Ba2Ta2O7 [Cmcm, No. 63], at p = 20 GPa; r2SCAN; volume: 13 Å³/atom